Computed values

Calculations on Ag1 Ba6 Pt3 (P2_1/m, No. 11) with DFT (r2SCAN) yield a number of electrons in occupied 5p states per Ba atom of 6.0, an occupied Ba 5p band centre relative to EF of -14.14 eV, a number of electrons in occupied 5d states per Pt atom of 9.5, an occupied Pt 5d band centre relative to EF of -2.88 eV, a number of electrons in occupied 4d states per Ag atom of 9.9 and an occupied Ag 4d band centre relative to EF of -4.84 eV.
With DFT (r2SCAN), we obtain for La4NiSn (P21/m) a number of electrons in occupied 5s states per Sn atom of 1.4, an occupied Sn 5s band centre relative to EF of -7.06 eV, a number of electrons in occupied 5p states per Sn atom of 3.0 and an occupied Sn 5p band centre relative to EF of -1.73 eV.
With DFT (r2SCAN), we obtain for C1 Mg1 Pd1 Rh2 (P4/mmm, No. 123) a number of electrons in occupied 4d states per Rh atom of 8.2, an occupied Rh 4d band centre relative to EF of -2.48 eV, a number of electrons in occupied 4d states per Pd atom of 9.1, an occupied Pd 4d band centre relative to EF of -3.38 eV, a number of electrons in occupied 2p states per C atom of 3.2 and an occupied C 2p band centre relative to EF of -5.75 eV.
With r2SCAN+rVV10, we obtain for Ag1 Bi2 Rb5 (R-3m, No. 166) a number of electrons in occupied 4p states per Rb atom of 6.0, a rubidium 4p band centre (filled states only, valence band top at zero) of -12.36 eV, a number of electrons in occupied 4d states per Ag atom of 9.9, a silver 4d band centre (filled states only, valence band top at zero) of -4.02 eV, a number of electrons in occupied 6s states per Bi atom of 1.8 and a bismuth 6s band centre (filled states only, valence band top at zero) of -9.43 eV.
With DFT (r2SCAN), we obtain for Al1 Sn3 Zr5 (P6_3/mcm, No. 193) a number of electrons in occupied 5p states per Sn atom of 2.9 and an occupied Sn 5p band centre relative to EF of -2.55 eV.
With DFT (r2SCAN), we obtain for LaAu6 (C2/c) a number of electrons in occupied 5d states per La atom of 2.2, an occupied La 5d band centre relative to EF of -3.42 eV, a number of electrons in occupied 4f states per La atom of 0.2, an occupied La 4f band centre relative to EF of -2.79 eV, a number of electrons in occupied 5d states per Au atom of 9.7 and an occupied Au 5d band centre relative to EF of -4.48 eV.
With r2SCAN+rVV10, we obtain for Co1 Ni1 Te4 (P2/m, No. 10) a number of electrons in occupied 5p states per Te atom of 4.2 and an occupied Te 5p band centre relative to EF of -3.49 eV.
Calculations on Cs2NaPuCl6 (Fm-3m) with r2SCAN+U yield a number of electrons in occupied 5p states per Cs atom of 6.0, a cesium 5p band centre (filled states only, valence band top at zero) of -7.77 eV, a number of electrons in occupied 6d states per Pu atom of 1.9, a number of electrons in occupied 5f states per Pu atom of 5.3, a plutonium 5f band centre (filled states only, valence band top at zero) of -0.54 eV and a number of electrons in occupied 3p states per Cl atom of 5.6.